Computed values

compound & space group & functional & result \\
\hline
Ga5Al2N5P2 & Cm & r2SCAN & mean distance from P to its 4 nearest neighbours 2.277 Å \\
ordered BaVNiAs$_{0.5}$P$_{1.5}$ & C2 & r2SCAN & mean distance from P to its 4 nearest neighbours 2.312 Å; mean distance from As to its 4 nearest neighbours 2.420 Å \\
ordered FeAsSb$_{0.25}$P$_{0.75}$ & Cm & r2SCAN & mean distance from P to its 4 nearest neighbours 2.326 Å; mean distance from Sb to its 4 nearest neighbours 2.495 Å \\
NaScAsPO$_{7}$ & P1 & HSE06 & mean distance from P to its 4 nearest neighbours 1.538 Å \\
Ag4Cu2AsPSe8 & C2 & r2SCAN & mean distance from P to its 4 nearest neighbours 2.257 Å; mean distance from As to its 4 nearest neighbours 2.384 Å \\
ordered ZnSiAs$_{0.5}$P$_{1.5}$ & C2 & PBEsol & mean distance from P to its 4 nearest neighbours 2.306 Å; mean distance from As to its 4 nearest neighbours 2.389 Å \\
AsPN2F4 & Cm & HSE06+D3 & mean distance from P to its 4 nearest neighbours 1.550 Å; mean distance from As to its 4 nearest neighbours 1.697 Å \\
In5AlAs2P2Sb2 & Pm & r2SCAN & mean distance from P to its 4 nearest neighbours 2.591 Å; mean distance from As to its 4 nearest neighbours 2.639 Å \\
Ga$_6$InN$_3$PSb$_3$ & Cm & r2SCAN & mean distance from P to its 4 nearest neighbours 2.409 Å; mean distance from N to its 4 nearest neighbours 2.057 Å \\
AlAsGa$_3$NP$_2$ & Pm & r2SCAN & mean distance from P to its 4 nearest neighbours 2.336 Å; mean distance from N to its 4 nearest neighbours 2.069 Å \\
ordered InAs$_{0.2}$P$_{0.6}$Sb$_{0.2}$ & P1 & r2SCAN & mean distance from P to its 4 nearest neighbours 2.572 Å \\
ordered Ga$_{0.25}$In$_{0.75}$Sb$_{0.625}$P$_{0.125}$As$_{0.25}$ & Cm & r2SCAN & mean distance from P to its 4 nearest neighbours 2.584 Å; mean distance from Sb to its 4 nearest neighbours 2.768 Å \\
Al$_4$AsIn$_4$N$_2$P$_5$ & Imm2 & r2SCAN & mean distance from P to its 4 nearest neighbours 2.442 Å \\